Computed values

Q: What does r2SCAN+rVV10 with HSE06 band edges give for Ge_{Cd} in cubic Mg₃CdTe₄ (P4̄3m, cubic) (ordered alloy)?
A: The ZPL position for electron capture by a center of charge +1 is 1.68 eV, the lattice relaxation energy for electron capture by the +1 charge state is 0.30 eV, the ⟨ħω⟩ (e⁻ capture, initial q = +1) is 23 meV, the Huang–Rhys factor (lower bound) for electron capture in the +1 charge state is 12.8, the classical electron capture barrier for charge state +1 is 1.59 eV and the emission linewidth at 300 K for electron capture by the +1 charge state is 0.30 eV.

Task: estimate the DFT-HSE06 result for Rh on Mo's site in 2H-MoSe2 (P63/mmc).
Answer: ZPL (h⁺ capture at q = -1) 0.96 eV, reorganization energy for hole capture by the q = -1 defect 0.10 eV, mean phonon energy Eph for capture of a hole by the -1 charge state 21 meV, lower limit of the Huang-Rhys parameter for hole capture at q = -1 4.5, classical hole capture barrier from the configuration coordinate diagram (initial charge -1) 1.97 eV and free-to-bound emission peak (radiative hole capture, initial q = -1) 0.87 eV

Q: What does DD-RSH-CAM give for aluminum-site vanadium in tetragonal GaAlSb₂ (P4̄m2, tetragonal) (ordered alloy) (remark: this method missed its lab check on levels)?
A: The ZPL position for electron capture by a center of charge 0 is 0.65 eV, the lattice relaxation energy for electron capture by the 0 charge state is 0.16 eV, the ⟨ħω⟩ (e⁻ capture, initial q = 0) is 19 meV, the Huang–Rhys factor (lower bound) for electron capture in the 0 charge state is 8.6, the classical electron capture barrier for charge state 0 is 0.37 eV and the peak emission energy Eem for electron capture at charge 0 (if radiative) is 0.49 eV.

Task: estimate the DFT-HSE06 result for Tiᵢ in orthorhombic Si₂CN₄ (silicon carbodiimide nitride) (Aea2, orthorhombic) (remark: a lower state may be missing; this method missed its lab check on levels).
Answer: ZPL position for electron capture by a center of charge +1 2.93 eV, lattice relaxation energy for electron capture by the +1 charge state 1.72 eV, ⟨ħω⟩ (e⁻ capture, initial q = +1) 54 meV, Huang–Rhys factor (lower bound) for electron capture in the +1 charge state 31.7, classical electron capture barrier for charge state +1 0.21 eV and peak emission energy Eem for electron capture at charge +1 (if radiative) 1.21 eV

Task: estimate the DFT-HSE06 result for As_{Se} in cubic MgZn₇Se₈ (F4̄3m, cubic) (ordered-alloy host, Wyckoff position 16e, coordinated by 4 Zn atoms (mean bond length 2.47 Å)) (remark: not checked against measurements).
Answer: ZPL position for electron capture by a center of charge 0 1.83 eV, lattice relaxation energy for electron capture by the 0 charge state 0.38 eV, ⟨ħω⟩ (e⁻ capture, initial q = 0) 24 meV, Huang–Rhys factor (lower bound) for electron capture in the 0 charge state 15.6, classical electron capture barrier for charge state 0 1.37 eV and peak emission energy Eem for electron capture at charge 0 (if radiative) 1.45 eV

Task: estimate the DFT-HSE06 result for Na on Zn's site in Zn2SnO4 (P4122) (on the 4a site with 6 O neighbours at a mean 2.12 Å) (remark: a lower state may be missing; a charge may not be stable; not checked against measurements).
Answer: ZPL position for electron capture by a center of charge 0 2.78 eV, lattice relaxation energy for electron capture by the 0 charge state 1.15 eV, ⟨ħω⟩ (e⁻ capture, initial q = 0) 48 meV, Huang–Rhys factor (lower bound) for electron capture in the 0 charge state 24.1, classical electron capture barrier for charge state 0 0.58 eV and peak emission energy Eem for electron capture at charge 0 (if radiative) 1.63 eV

Task: estimate the DD-RSH-CAM result for Sn_{S} in 2H-molybdenum disulfide (P6₃/mmc, hexagonal).
Answer: ZPL position for electron capture by a center of charge 0 0.74 eV, classical electron capture barrier for charge state 0 0.59 eV and peak emission energy Eem for electron capture at charge 0 (if radiative) 0.59 eV